- Al5Ag4 (P-1), (100) facet, 8.1 Å film: MS-B86bl work function 4.00 eV
- SnAg (I4/m), (110) facet, 15.0 Å film: mTASK work function 3.91 eV
- Ga3Co4Mg (R-3m), (11-20) facet, 4.0 Å film: DFT (r2SCAN) (remark: doubtful) work function 3.98 eV
- AuPdYMg, (110)-cut slab, about 12 Å thick, with Zn for the outermost Au: DFT-PBEsol work function 3.42 eV
- Au3V (P4/nmm), (110) facet, 6.6 Å film: DFT (r2SCAN) (remark: doubtful) work function 4.93 eV
- FeSi-type GaPd, (001) facet, 9.8 Å film: hybrid DFT (HSE06) (remark: doubtful) work function 4.39 eV
- BaMg2Au, (001) film, about 13 Å thick (on the ordered crystal's own axes), with Cd for the outermost Mg: SG4 work function 3.29 eV
- CuAgYLa (P4mm), (110) facet, 5.0 Å film: DFT-PBEsol work function 2.91 eV
- SbP5 (P2_1/m), (001) facet, 16.3 Å film: rVV10 work function 4.85 eV
- InAuHf (Cmcm), (001) facet, 5.1 Å film: DFT (r2SCAN) work function 3.94 eV
- Pt2Co (I4/mmm), (100) facet, 4.0 Å film: DFT-PBEsol work function 4.98 eV
- Pt2ZrHfLa2 (Ibam), (001) facet, 9.3 Å film: DFT-PBEsol work function 3.07 eV
- InPd7 (I4/mmm), (100) facet, 5.9 Å film: DFT (r2SCAN) work function 4.88 eV
- Al2GaC (P6_3/mmc), (10-10) facet, 13.2 Å film: DFT-PBEsol work function 4.02 eV
- FeLaSi2 (R-3m), (11-20) facet, 5.9 Å film: DFT-PBEsol (remark: doubtful) work function 3.82 eV
- MoWTa2C4 (P3m1), (11-20) facet, 4.4 Å film: hybrid DFT (HSE06) work function 4.23 eV
- TiTaSn, (001) film, about 7 Å thick, with Pb for the outermost Sn: DFT (r2SCAN) work function 3.92 eV
- GaTi3 (Pm-3m), (111) facet, 9.2 Å film: WC work function 3.98 eV
- Ni2W (Immm), (110) facet, 10.6 Å film: DFT (r2SCAN) work function 5.09 eV
- TiSiNbGe3 (C2), (100) facet, 8.6 Å film: hybrid DFT (HSE06) work function 4.35 eV
- Cu2ErSi2 (I4/mmm), (100) facet, 3.9 Å film: DFT-PBEsol work function 4.07 eV
- Mo2AsS2 (P21/m), (010) surface, 9.5 Å film: hybrid DFT (HSE06) work function 4.46 eV
- CeSbTe, (001) film, about 9 Å thick: DFT-PBEsol work function 4.49 eV
- CuIrHfSc (F-43m), (110) facet, 11.4 Å film: hybrid DFT (HSE06) work function 3.91 eV